First-principles data

CaPt2Al2 in I4/mmm, (102) surface
functional: DFT-r2SCAN
WF: 3.64 eV

MgSi11C11 in P3m1
functional: DFT-PBEsol
calculated smallest direct band-gap energy Eg,dir: 2.59 eV

KBa3O2 in Pmmn
functional: r2SCAN, for the best-conducting or the mean polarisation
lowest plasmon excitation energy (polarization-averaged or polarized along the best-conducting direction): 2.52 eV

Ba2AgBi in Fm-3m, temperature: 300, bands: hse06, carriers: holes, doping: 19
functional: phonons at Γ and the response to a field (r2SCAN+rVV10)
static dielectric constant used in AMSET: 38.2
effective polar-optical-phonon (POP) energy: 12 meV

ScSb(BO3)2 in R-3
functional: r2SCAN, an upper bound
potential well depth ΔE of the polar state: 0.0 meV/atom
polarisation reversal barrier: 0.0 meV/atom

Zn2Ti3O8 in P-1, gap: G0W0, wavelength: 589, thickness: 500
functional: r2SCAN with independent particles and G0W0's gap
variation of the optical absorption onset with polarisation: 0.05 eV
α at λ = 589 nm: 0.00 per μm
theoretical maximum solar cell efficiency for a film 500 nm thick: 0.0 %
ε∞ (IPA): 4.65
Abbe number: 28.9

MgSnAsP in R3m
functional: DFT-r2SCAN
net magnetization: 0.00 μB/atom

NH4In8(PH4)I10 in Pm
functional: DD-RSH-CAM with spin-orbit coupling
calculated electronic band gap: 1.94 eV

ZnCo3Te4 in P-43m
functional: DFT-r2SCAN
E_f: -0.13 eV atom⁻¹

YNiAs in P63/mmc
functional: DFT-PBEsol
E_f: -1.12 eV atom⁻¹

AgCuBeSnTe4 in I-4
functional: HSE06+D3
calculated smallest direct band-gap energy Eg,dir: 1.04 eV
density: 6.21 g/cm3
signed distance to the hull of all other phases (positive above): 31 meV/atom

tin sesquiselenide in P-3m1
functional: r2SCAN+rVV10, from the Fermi surface
mean intraband plasma frequency: 2.85 eV